1. H adatom on Co/Si-terminated CoSi(100) at an initial I coverage of 5.1 nm⁻², A = 1.17 nm²: rev-vdW-DF2 (remark: the search may have missed a lower arrangement of the layer) shortest adsorbate-to-substrate H–Co bond distance 1.62 Å